Hf(NH)Cl3* → Hf(HCl)NCl2* on Hf/N-terminated HfN(100)
functional: harmonic transition-state theory on RPBE//rev-vdW-DF2
remark: the program warned about an electronic state; probably too high; no saddle, and the path may rise further
log₁₀ of the forward rate constant kf (s⁻¹) at 200 °C: -18.4
log₁₀ of the forward rate constant kf (s⁻¹) at 300 °C: -12.8
log₁₀ of the forward rate constant kf (s⁻¹) at 400 °C: -8.8

an O vacancy with added F near the interface of Al2O3 on Si(001), 0.2 Å into the amorphous Al2O3 from interface 1, the upper (001) face of Si against Al2O3
functional: TASK
remark: one site in one model; one charge is only metastable; the same calculation in HSE06 missed its lab check
E(+1/0) − EV, with EV of Si: 1.09 eV

PtTe2 (space group P-3m1, #164), r2SCAN-relaxed structure
functional: r2SCAN + Boltzmann transport with a constant mean free path
remark: this method missed its lab check; without dispersion, so weakly bound layers or chains may lie too far apart
low-field ordinary Hall constant at 295 K for a field applied along the a direction (positive if hole-like): -11.5 ×10⁻¹⁰ m³/C
low-field ordinary Hall coeff. (295 K, B ∥ c, n-type negative): -8.17 ×10⁻¹⁰ m³/C
ordinary Hall coefficient R0 in the weak-field limit at 295 K, averaged over directions (negative for electron-like carriers): -10.4 ×10⁻¹⁰ m³/C

an extra Si atom in amorphous Ti42Si8N50, relaxed from the largest voids, mean over sites
functional: PBEsol on r2SCAN geometries
remark: not checked against measurements; a learned potential made the glass; the glass settled further at some sites
heat of solution relative to bulk Si: 0.16 eV

low quartz (SiO2), zirconium substitutional on silicon (ZrSi), q = 0
functional: r²SCAN
remark: such values missed their lab check
ΔEB(O 1s) relative to the perfect crystal (initial state, mean of 4 atoms 1.9 Å from the defect centre): -0.40 eV
O 1s EB(defective) − EB(pristine) in the initial-state picture for an atom 3.4 Å from the defect centre: 0.18 eV
oxygen 1s initial-state core-level shift (CLS) in binding energy with respect to the pristine crystal, for the one atom with the lower value among 2 inequivalent types 3.5 Å from the center of the defect: 0.09 eV
initial-state O 1s core-level binding energy shift relative to the pristine crystal for an atom 3.5 Å from the defect center (higher value of 2 inequivalent site types at that distance): 0.17 eV
initial-state O 1s core-level binding energy shift relative to the pristine crystal, averaged over 2 atoms at 3.6 Å from the defect center (lower value of 2 inequivalent site types at that distance): -0.02 eV
initial-state O 1s core-level binding energy shift relative to the pristine crystal for an atom 3.6 Å from the defect center (higher value of 2 inequivalent site types at that distance): 0.07 eV

bare Cu(111) surface, ordered monolayer of the phosphonic acid C18H39O3P (R-PO(OH)2 → RPO3* + H2, R = octadecyl), areal density 3.64 nm⁻², 1-molecule supercell
functional: optB88-vdW on rev-vdW-DF2 geometries
remark: not checked against measurements
average reaction energy per adsorbate (uncoated surface and gas as reference, negative = favourable): -2.41 eV

ZrSi2 (space group Cmcm), r2SCAN structure, axes c < a < b
functional: r2SCAN + Boltzmann transport with a constant mean free path
remark: this method missed its lab check; so anisotropic that a polycrystal's value can lie far from the mean
apparent carrier concentration from the magnitude of the mean Hall coefficient at 295 K: 0.428 ×10²² cm⁻³
Hall mobility at 295 K normalized to a 1 nm mean free path: 6.03 cm²/Vs

bare r-TiO2(110) (r = rutile), etch step *OH + *OH → *O + H2O(g) (H2O forming from OH and a neighbouring OH; once the site has reacted with 2 HF), simulation cell with a 1.15 nm² cross-section parallel to the surface
functional: rev-vdW-DF2//r2SCAN+rVV10
remark: not checked against measurements; other bonds change too; sensitive to the slab's thickness; the initial surface may have a lower form
ΔE to separated products, best site found: 1.00 eV

single Cu atom on S-deficient freestanding monolayer 1T-TiS2, with a closest pair of S atoms removed from the top and bottom surfaces, at the site with the largest binding energy
functional: r2SCAN+rVV10
remark: the spin state depends on the k-mesh
Hirshfeld magnetic moment of Cu: 0.01 Bohr magnetons
total magnetization: 5 Bohr magnetons

OH-covered a-InGaZnO4 with 6.9 OH nm⁻², reaction O-H* + O-SiCl3* → (O)2SiCl2* + HCl (later ligand exchange; following O-H* + SiCl4 → O-SiCl3* + HCl; the grafted Si is bonded to one O of the surface), cell cross-section 1.16 nm² parallel to the surface
functional: HSE06-D3(BJ)//r2SCAN+rVV10
remark: r2SCAN+rVV10 missed its lab check on barriers; may be largely strain; one patch of a glass that a learned potential made
activation energy Ea: 0.54 eV
Ea,rev (from adsorbed products): 0.83 eV

the gas-phase ion-pair formation e⁻ + AlH(OEt) → AlH⁻ + OEt⁺ (rearranged) + e⁻
functional: PBE0-D3(BJ)//ωB97X-D3(BJ)
remark: not checked against measurements
thermochemical reaction threshold ΔE(0 K): 9.44 eV

surface reaction CH2CHCH_ads → CHCHCH_ads + H_ads on IrAl(110), Al/Ir termination
functional: harmonic transition-state theory on r2SCAN+rVV10//rev-vdW-DF2
remark: the same calculation in rev-vdW-DF2 missed its lab check on barriers
log₁₀ of the forward rate constant kf (s⁻¹) at 200 °C: 11.3
log₁₀ of the forward rate constant kf (s⁻¹) at 300 °C: 11.7
log₁₀ of the forward rate constant kf (s⁻¹) at 400 °C: 11.9
300 °C reverse rate constant per site at unit coverages, log10(k/s⁻¹): 5.8